Simulation summary

1. In5Al2N3As4 (R3m), point defect Zn_In (site 5 of 5), substitution level 1/15: PBEsol substitution energy E_sub -0.43 eV
2. Cu2SbTe3(010) (Cc), 7.3 Å thick film: mBEEF calculated electronic band gap 0.00 eV
3. Cd2SSe (P-1), point defect Br_S (site 1 of 2), substitution level 1/9: PBEsol (remark: doubtful) substitution energy E_sub -0.67 eV
4. Ta4SnC2As (P-6m2), neutral Sn-on-As antisite, 32-atom cell: r2SCAN average outward breathing displacement of the defect's nearest neighbours 0.100 Å, maximum change in position of a host atom 0.104 Å
5. Fe5CoNi4(110) (P4/mmm), 3.5 Å thick film: HSE06 net magnetization 2.16 Bohr magnetons per atom
6. Ti4C3N (Pm-3m), O substituting for N, 1 in 4: LDA density of states within about 0.4 eV of the Fermi energy 0.267 states/eV per atom
7. Hf4Mn (I4/m): PET-OMat-S (machine-learned potential) E_f -0.06 eV atom⁻¹
8. Ga5Al2N5P2 (P1): r2SCAN length of lattice vector a 3.355 Å, b 4.712 Å, unit-cell parameter c 12.16 Å
9. La4SbAs2Te (P2/m), neutral point defect Vac_Sb, 32-site supercell: HSE06 density of states within about 0.4 eV of the Fermi energy 0.354 states/eV per atom
10. SrCuGaN(100) (P4/nmm), 7.5 Å thick film: PBEsol calculated electronic band gap 0.00 eV
11. RhAg2Zn5 (I4/mmm): HSE06 (remark: doubtful: it includes the strain energy of another functional's geometry) E_f -0.23 eV atom⁻¹
12. RhMnSe4 (P2/m), atomically thin sheet, 2-layer slab: rev-vdW-DF2 (remark: doubtful: this method may have relaxed the cell to another structure than the given one) electron work function 5.40 eV
13. Ta2W2Se7Te (Pm): HSE06+D3(BJ) density of states within about 0.4 eV of the Fermi energy 0.322 states/eV per atom
14. Zr3NbC2N2 (P-6m2), Sb substituting for Nb, 1 in 4: r2SCAN+SOC (remark: doubtful: it includes the strain energy of another functional's geometry) substitution energy E_sub 7.01 eV
15. Zr3ZnIn2 (P4/mmm): r2SCAN length of lattice vector a 3.120 Å, unit-cell parameter c 12.76 Å
16. IrSn2 (Fm-3m), point defect As_Sn, substitution level 1/16: HSE06 (remark: doubtful: it includes the strain energy of another functional's geometry) substitution energy E_sub 0.41 eV